Computed values

r²SCAN predicts that TaNbO5 in Pmn21 (under uniaxial strain of -3% in the [001] direction) has a longest distance from O to its first shell of neighbours of 2.172 Å and a mean transverse strain of 1.058 %.

MACE-MPA-0+D3(BJ) (machine-learned potential) predicts that ZrTiS4 in P-3m1 (-1.2% equibiaxial strain in (0001)) has a volume of 20.3 Å³/atom.

LDA predicts that CaCdC2O6 in R-3 (+1.5% equibiaxial strain in (10-10)) has a calculated smallest direct gap of 4.150 eV.

rev-vdW-DF2 gives MoReS2Se2 in P-6m2 an energy of formation of -0.56 eV/atom.

PET-OMat-S (machine-learned potential) gives CdCoO3 in P4/mmm a volume of 10.9 Å³/atom.

MACE-MPA-0 (machine-learned potential) predicts that CeIr5 in P6/mmm has a lowest optical phonon at the zone centre (negative if imaginary) of 16.27 cm⁻¹.

r²SCAN predicts that ScAl2GaO6 in R3 (+2.25% shear strain between [1-100] and [0001]) has a mean electron mass of 0.49 m_e.

PET-OMat-S (machine-learned potential) gives HfSiC2 in P3m1 a lowest optical phonon at the zone centre (negative if imaginary) of 25.40 cm⁻¹.

MACE-MPA-0 (machine-learned potential) gives Ru2CoNiSi8 in R3m (under 4 GPa) a volume of 13.8 Å³/atom.

PBE+D4 predicts that CuCl2 in R-3m has an energy of formation of -0.52 eV/atom. As measured, CuCl2 (C2/m) has a formation enthalpy of -0.7604 eV/atom (298 K).

MACE-MPA-0 (machine-learned potential) predicts that Hf2GeSiO8 in I-4 (under uniaxial strain of +1.5% in the [100] direction) has a volume of 10.3 Å³/atom.

SevenNet-0 (machine-learned potential) predicts that Co5Cu in P-6m2 (-3% biaxial strain in the (0001) plane) has an energy relative to the unstrained cell of 24.61 meV/atom and a mean in-plane stress, positive in tension of -12.23 GPa.

PET-OMat-S (machine-learned potential) predicts that Na6CSe in P-6m2 has a volume of 23.3 Å³/atom.

LDA predicts that MnFeNi6 in P4/mmm (under biaxial strain of +1.6% in the (001) plane, other dimensions fixed) has a mean distance to the nearest neighbour of 2.453 Å, a shortest distance from Fe to its first shell of neighbours of 2.442 Å and a longest distance from Fe to its first shell of neighbours of 2.481 Å.

PET-OMat-S (machine-learned potential) gives Zn2AsBr in R3m ([0001]–[1-100] shear strain: +0.75%) (remark: doubtful: it relaxed to a cell whose proportions differ from the given one's by over 8%; without LO-TO splitting) a top optical phonon of 255 cm-1.

mBJ predicts that anticotunnite Na2S has a mean electron mass of 0.41 m_e.

PBE+D3 gives a sheet of MgPbO2 (+1.5% biaxial strain in its plane) an energy relative to the unstrained cell of 4.767 meV/atom and a mean in-plane stress, positive in tension of 1.201 N/m.

GGA-PBEsol gives ScZrVMn in Pmmm (+6.75% shear strain between [100] and [010]) (remark: not the ground state) a net moment of 1.01 μB/atom.

PW91 gives Pt6Au5Zn in P-6m2 (+1.6% equibiaxial strain in (10-10)) a density of states within about 0.4 eV of the Fermi level of 0.518 states/eV per atom.

GGA-PBE predicts that CrAl9Sn3Si5 in P-62m has a largest spin moment on one atom of 0.000 μB.

PET-OMat-S (machine-learned potential) predicts that In2GaNAs2 in Imm2 has a shear modulus (Hill average) of 30.99 GPa and a Young's modulus (Hill average) of 80.28 GPa.

GGA-PBE predicts that LuNaSSe in I41md (+1.5% uniaxial strain along [110]) (remark: without LO-TO splitting) has a top optical phonon of 254 cm-1.

PW91 gives MoRu2Co3 in P3m1 (remark: doubtful: it includes the strain energy of another functional's geometry) an energy of formation of 0.18 eV/atom.

r²SCAN predicts that ZrSiC2 in R3m (under uniaxial strain of +0.75% in the [0001] direction) (remark: without LO-TO splitting) has a top optical phonon of 767 cm-1.

r²SCAN gives NiCuSe2S2 in P2/m (under uniaxial strain of +1.5% in the [001] direction) a density of states within about 0.2 eV of the Fermi level of 0.529 states/eV per atom.

r²SCAN predicts that tetragonal Fe2As in P4/nmm has a density of states within about 0.2 eV of the Fermi level of 0.671 states/eV per atom, a spin polarisation near the Fermi level of -35.15 % and a largest spin moment on one atom of 2.890 μB. As measured, Fe2As (P4/nmm) has an ordered moment of 1.28 μB (for Fe, 290 K, Fe I site).

HSEsol gives Al2NP in P3m1 a calculated band gap of 0.19 eV.

GGA-PBEsol predicts that Ag2PbSnS4 in C2/m has a shortest distance from Ag to its first shell of neighbours of 2.630 Å and a longest distance from Ag to its first shell of neighbours of 2.727 Å.

GGA-PBEsol gives TiNiSi2 in Pmn21 a longest distance from Ni to its first shell of neighbours of 2.538 Å.

PBE+U gives EuRuSi in Pnma a largest spin moment on one atom of 6.710 μB.

r²SCAN predicts that Ge2TiSnO6 in I4mm (under 6 GPa) has a volume of 12.4 Å³/atom.

GGA-PBEsol predicts that TiMoN in P3m1 has a density of 7.304 g/cm³, a mean distance to the nearest neighbour of 2.067 Å, a lattice constant a of 2.993 Å, a lattice constant c of 4.625 Å and a mean distance from the Mo site to its 3 nearest neighbours of 2.097 Å.